## pristine (-111) facet of m-HfO2, C atom (in C9H21O3Ti; bonded to H, O and 2 C; one of 3 alike) of the adsorbed product of the step Ti(OiPr)4 → Ti(OiPr)3* + OiPr*, at a coverage of 0.76/nm²
r2SCAN on r2SCAN+rVV10 geometries results
remark: the product may have lower forms
ground-state QTAIM charge of C: 0.49 e
Bader charge on core-ionised C, counting the hole's positive charge: -0.58 e
ΔN_Bader of the adsorbate (core-hole state minus ground state, overestimates charge transfer): 0.17
difference between the highest and lowest initial-state C 1s shifts of like atoms: 0.14 eV

## amorphous SiO2 with 4.1 F per nm², C atom (bonded to 2 H, N and C; C-N 1.51 Å, C-C 1.52 Å) of intact adsorbed Hf(NEt2)4, coverage 0.69 per nm²
r2SCAN on r2SCAN+rVV10 geometries results
remark: one small patch, and a learned potential made the glass; the surface is metastable, as it has a lower form
ground-state QTAIM charge of C: 0.30 e
Bader charge on core-ionised C, counting the hole's positive charge: -0.77 e
ΔN_Bader of the adsorbate (core-hole state minus ground state, overestimates charge transfer): 0.09